According to RPBE//rev-vdW-DF2, the reaction Si3H8* → SiH3SiH2SiH2* + H* on Si-terminated Mo3Si(110) precovered with 7.4 Br per nm² (1.35 nm² cell) (remark: the layer rearranges into a higher form than its reference, and a lower one may exist; only an estimate, as no saddle converged) has an ETS − E(separately adsorbed products) of 0.98 eV and an apparent activation energy relative to the gas-phase reactant of 2.31 eV.

According to r2SCAN+rVV10//rev-vdW-DF2, the SiH3Cl* → SiH2Cl* + H* step on Si-terminated CoSi2(111) at a CH2CHCH2 precoverage of 6.3 nm⁻² (1.12 nm² cell) (remark: the same calculation in rev-vdW-DF2 missed its lab check on clean surfaces' barriers; the surface itself rearranges; the layer rearranges into a higher form than its reference, and a lower one may exist; the barrier may be too high, as the path starts above the reactants' lowest state; the search may have missed a lower arrangement of the layer; a lower path may have been missed; DFT didn't follow the whole path) has an ETS − E(separately adsorbed products) of 1.61 eV.

At the optB88-vdW//rev-vdW-DF2 level, the reaction HCOOH* → HCO* + OH* on Ru(0001) precovered with 1.9 chd per nm² (1.59 nm² cell, chd: 1,3-cyclohexadiene) (remark: the same calculation in rev-vdW-DF2 missed its lab check on clean surfaces' barriers; an adsorbed state may be short-lived) shows an ETS − E(separately adsorbed products) of 0.80 eV.

At the r2SCAN+rVV10//rev-vdW-DF2 level, the dissociation of adsorbed N2O into adsorbed NO and N on Ir(111) with 1.9 preadsorbed Cp ligands per nm² (1.61 nm² cell) (remark: the same calculation in rev-vdW-DF2 missed its lab check on clean surfaces' barriers; the layer has a lower arrangement that the search missed; the barrier may be too high, as the path starts above the reactants' lowest state; counts from the reactant's rearranged layer; the top may be too high, as its layer is in a higher form than the reactant's) shows an ETS − E(separately adsorbed products) of 1.92 eV and an apparent activation energy relative to the gas-phase reactant of -0.23 eV.